Tl5YS4 in P2/m was studied in DD-r2SCANH with spin-orbit coupling, where its difference between the lowest direct and fundamental band gaps (E_dir − Eg) in DD-r2SCANH equals 0.70 eV. Within DD-r2SCANH with spin-orbit coupling, Sr2CdP2 in Cmc21 is found to have a difference between the lowest direct and fundamental band gaps (E_dir − Eg) in DD-r2SCANH of 0.00 eV. Within DD-r2SCANH with spin-orbit coupling, K2PtAs2Se6 in P-3 is found to have a difference between the lowest direct and fundamental band gaps (E_dir − Eg) in DD-r2SCANH of 0.43 eV. Within DD-r2SCANH, grossular garnet Ca3Al2Si3O12 is found to have a difference between the lowest direct and fundamental band gaps (E_dir − Eg) in DD-r2SCANH of 0.00 eV. Within DD-r2SCANH, ScP3O9 in R32 is found to have a difference between the lowest direct and fundamental band gaps (E_dir − Eg) in DD-r2SCANH of 0.00 eV. chalcopyrite BeSiN2 was studied in DD-r2SCANH, where its difference between the lowest direct and fundamental band gaps (E_dir − Eg) in DD-r2SCANH equals 0.00 eV. BeSiO3 in P4122 was studied in DD-r2SCANH, where its difference between the lowest direct and fundamental band gaps (E_dir − Eg) in DD-r2SCANH equals 0.00 eV. Within DD-r2SCANH with spin-orbit coupling, Tl4TeO5 in P-1 is found to have a difference between the lowest direct and fundamental band gaps (E_dir − Eg) in DD-r2SCANH of 0.12 eV. Within DD-r2SCANH, KCaF3 in R3c is found to have a difference between the lowest direct and fundamental band gaps (E_dir − Eg) in DD-r2SCANH of 0.02 eV. NaNbWO6 in R3 was studied in DD-r2SCANH with spin-orbit coupling, where its difference between the lowest direct and fundamental band gaps (E_dir − Eg) in DD-r2SCANH equals 0.03 eV. Within DD-r2SCANH with spin-orbit coupling, CsGeCl3 in Cmc21 is found to have a difference between the lowest direct and fundamental band gaps (E_dir − Eg) in DD-r2SCANH of 0.07 eV. Within DD-r2SCANH with spin-orbit coupling, Rb2CuTaS4 in Fddd is found to have a difference between the lowest direct and fundamental band gaps (E_dir − Eg) in DD-r2SCANH of 0.18 eV.